DFT-PBEsol run on layered hexagonal (held flat) ZnO with Mg on 75% of the cation sites, stress-free, one quasi-random Mg36Zn12O48 cell (remark: not checked against measurements) finished: lattice parameter a = 3.480 angstrom, lattice constant c = 4.244 angstrom
rev-vdW-DF2 run on Ge(110) covered with hydrogen except at the reacting site, band of the umbrella of SiH3 bonded to Ge (one mode per cell) at the reacting site before the step SiH3* → SiH* + H2(g) (at two bonded surface atoms (Ge-SiH3 and Ge-H)), simulation cell of 1.4 nm² (remark: not checked against measurements) finished: per-cell infrared absorption intensity for light polarized normal to the surface = 100 km/mol